{"formula": "uncoated MgO(100) substrate", "case": "ordered monolayer of the sulfonic acid C8H18O3S (R-SO3H → RSO3* + H*, R = octyl, H* on a surface anion)", "xc": "optB88-vdW on rev-vdW-DF2 geometries", "remark": "not checked against measurements; a small difference, which magnifies errors", "reaction energy per added molecule (on going from 3.25 to 3.79 per nm², negative if favourable) [eV]": -0.9, "reaction energy per added molecule (on going from 3.79 to 4.55 per nm², negative if favourable) [eV]": -4.3}
{"formula": "[Hf(C₄H₅NO₄)(OH)₂(H₂O)₃]⁰(aq)", "case": "dodecahedral, singlet, ligand bound by 1 amine N and 2 carboxyl O; ligand, in any protonation state: iminodiacetate", "xc": "ωB97M-V/SMD//B3LYP-D4 with no outer waters", "lowest Wiberg bond order from Hf to the ligand's carboxyl O": 0.45, "highest Wiberg bond order from Hf to the ligand's carboxyl O": 0.47, "Wiberg bond order from Hf to the ligand's amine N": 0.30, "lowest Wiberg bond order from Hf to hydroxide": 0.75, "highest Wiberg bond order from Hf to hydroxide": 0.78, "Wiberg bond order from Hf to water": 0.29}